{"formula": "dissociative electron capture by gaseous VO2F to give VO2 + F⁻", "xc": "PBE0-D3(BJ)//ωB97X-D3(BJ)", "remark": "not checked against measurements", "minimum energy thermochemically required for the reaction at 0 K [eV]": 2.27}
{"formula": "added fluorine atom in amorphous Ti42Si8N50", "case": "average over structural realizations", "xc": "r2SCAN on a learned potential's geometries", "remark": "a learned potential made the glass", "mean hop length along the easiest endless path [Å]": 1.4}
{"formula": "nickel monosilicide", "sg": "Pnma", "case": "Mg diffusion by exchange with a vacancy, Si-substitutional, in a pair with V_Si, axes chosen so that c > a > b", "xc": "r²SCAN", "remark": "not checked against measurements; an upper bound; activation energies built on it missed their lab check", "migration barrier Em (∥ [010]) [eV]": 1.45, "Em (3D), upper bound [eV]": 1.74, "E_saddle,max (solute hops) − E_min (solute–vacancy pair) [eV]": 0.31}
{"formula": "Ti(C6H6)2/Al(CH3)3/H2 thermal ALD process for TiAl on Al-terminated γ-TiAl(110)", "case": "doses: 10 Pa for 2 s then 100 Pa for 10 s then 100 Pa for 10 s, with 5 s purges", "xc": "a mean-field microkinetic model on optB88-vdW//rev-vdW-DF2 (worse than guessing on published processes)", "remark": "this model missed its lab check; the model has no sink for the precursor's carbon, so any that stays limits growth; saturation is unsure, as dense layers rebuild the surface; no growth of TiAl, with solid TiC favoured; that may be false, as this functional puts deposition too far uphill; not yet steady", "net Al GPC at 300 °C [atoms/nm²]": 0.045, "net Ti GPC at 300 °C [atoms/nm²]": 0.00}
{"formula": "splitting of chemisorbed AlBrCl into adsorbed AlCl and a bromine adatom on Al-terminated Al3Ta(110)", "xc": "harmonic transition-state theory on rev-vdW-DF2", "remark": "this method missed its lab check on barriers", "200 °C forward rate constant, log10(k/s⁻¹)": 6.2, "300 °C forward rate constant, log10(k/s⁻¹)": 7.3, "400 °C forward rate constant, log10(k/s⁻¹)": 8.1, "log10 of the reverse rate constant in s⁻¹ at 300 °C, per site at unit coverages": 11.2}
{"formula": "clean molybdenum (110) surface", "case": "reaction NMe2* → NMe* + CH3* (ligand's decomposition on a metal; following HNMe2 → NMe2* + H), cell cross-section 1.12 nm² parallel to the surface", "xc": "r2SCAN+rVV10", "energy barrier [eV]": 1.35, "reverse barrier height Eb,rev [eV]": 2.86}
{"formula": "monoclinic hafnium(IV) oxide", "case": "Ag at an interstitial site (Ag_i), spin state with total moment 0 μB for defect charge +1 and 1 μB for defect charge 0", "xc": "HISS", "remark": "one charge is never the lowest (negative U); this method missed its lab check", "(1+/0) CTL above the VBM [eV]": 5.77, "donor ionization energy (1+/0) [eV]": 0.81}
{"formula": "conversion of surface-bound Sc(C5H5)2Cl and AlI2 into surface-bound Sc(C5H5)2 and AlClI2 on the Al3Sc(111) slab with mixed Al/Sc termination", "xc": "harmonic transition-state theory on r2SCAN+rVV10//rev-vdW-DF2", "remark": "the same calculation in rev-vdW-DF2 missed its lab check on barriers", "log10 k_fwd (s⁻¹ per site, unit coverages) at 200 °C": 9.3, "log10 k_fwd (s⁻¹ per site, unit coverages) at 300 °C": 9.9, "log10 k_fwd (s⁻¹ per site, unit coverages) at 400 °C": 10.3, "log10 of the reverse rate constant in s⁻¹ at 300 °C, per site at unit coverages": 9.9}
{"formula": "monoclinic (P21/c) HfO2 with Sc on 6.25% of the cation sites and compensating vacancies on 1.56% of the O sites", "case": "stress-free, one quasi-random Hf30Sc2O63 cell", "xc": "r²SCAN", "average clamped static dielectric constant": 17.4, "smallest principal value of εr^S (static)": 14.7, "intermediate principal clamped static permittivity ε^S": 18.1, "largest principal low-frequency dielectric constant, clamped (fixed strain)": 19.5}
{"formula": "the reaction CH2N* → HCN* + H* on Si-terminated tetragonal MoSi2(112)", "xc": "rev-vdW-DF2", "remark": "not checked against measurements; the surface itself rearranges", "surface reaction energy ΔE, each adsorbate in its own cell [eV]": 0.04}
{"formula": "OH-terminated α-cristobalite SiO2(101) bearing 4.9 single Si–OH groups per square nanometer", "case": "N atom (in C9H17N2O3Zr; bonded to 2 C and Zr; accepting an H bond from O; one of 2 alike) of the adsorbed product of the step O-Zr(C5H5)(NMe2)2* + O3 → O-Zr(C5H5)(NMe2)(NMeCH2-OOOH)* (earlier: ZrCp(NMe2)3 binds at O-H and loses NMe2 as HNMe2), adsorption density 0.61 nm⁻²", "xc": "PBEsol ΔSCF on r2SCAN+rVV10 geometries", "remark": "its lab check passed, but had no case like this; the product may have lower forms", "N 1s XPS binding energy referred to the vacuum level of the surface before adsorption and calibrated to a single measured peak [eV]": 403.86}
{"formula": "amorphous In-Ga-Zn-O (In:Ga:Zn = 1:1:2)", "case": "O atom (neighbours Ga at 1.91 Å (which has 3 O), Zn at 2.11 Å (4 O), In at 2.12 Å (5 O), In at 2.31 Å (6 O); 2.36 Å from the defect) at an O vacancy (charge 0; the missing O was bonded to 1 In, 1 Ga and 1 Zn; nearest metals Ga at 1.4 Å, In at 1.8 Å, Zn at 2.4 Å, Zn at 3.2 Å and Zn at 3.3 Å)", "xc": "HSE06 ΔSCF on r2SCAN geometries", "remark": "not checked against measurements; a learned potential made the glass", "core-electron binding energy shift ΔCEBE of O 1s from the O mean in the defect-free film [eV]": -0.64}